Simulation summary

Task: estimate the r²SCAN+rVV10 result for YZn(100)/CaTiO3(010) (remark: this method failed a lab check: work of separation).
Answer: work of separation 2.56 J m⁻²